Computed values

According to GGA-PBEsol, BaLa2Co (R3m) has a volume per atom of 34.6 Å³ per atom. According to GGA-PBEsol, TiTa5(010) (P21/m) (slab thickness = 9.2 Å) has a D(E) averaged from about 0.2 eV below to about 0.2 eV above E_F of 1.455 states/eV per atom. At the DFT-LDA level, a two-dimensional crystal of RuInI6 (C2) (1-layer slab) shows a magnetic moment of 0.12 Bohr magnetons per atom. According to optB88-vdW, Mg-site Si (site 2 of 2) in beta-MgMoO4 (site fraction 1/4) has a net μ_spin per cell of 0.043 Bohr magnetons and a largest on-site spin moment of 0.062 Bohr magnetons. At the DFT-LDA level, HfB12 (Fm-3m) shows a formation enthalpy of -0.20 eV per atom. At the TASK level, Ge4P5N3 (R3) shows a D(E) averaged from about 0.4 eV below to about 0.4 eV above E_F of 0.126 states/eV per atom. According to r²SCAN, neutral antisite Ta on the Mo sublattice (next to 4 Mo and 4 Ta) in Ta5Mo3 (Pmm2) (32-atom supercell) has a D(E) averaged from about 0.4 eV below to about 0.4 eV above E_F of 0.912 states/eV per atom. According to DFT-LDA, RuPS(100) (P21/c) (slab thickness = 16.0 Å) (remark: doubtful: it includes the strain energy of another functional's geometry) has a specific surface energy of 1.50 J/m^2.